Calculated properties

We ran HSEsol on Ca2PdSn(SO4)6 (R3) and found that its formation energy per atom is -1.66 eV per atom.
When BaPaN2 (Fd-3m) is calculated with r²SCAN+rVV10, the net magnetization is 0.00 μ_B/atom.
When CsSiTe2 (P42/nmc) is calculated with r²SCAN, the density is 3.88 g/cm³, the formation energy ΔEcp relative to the most competing phases is 28 meV atom⁻¹ and the atomization energy per atom is 3.13 eV per atom.
When the (0001) surface of Co6Ir2Ga7Al2 (P-3m1) (no spin) is calculated with GGA-PBEsol, the electron work function is 4.70 eV.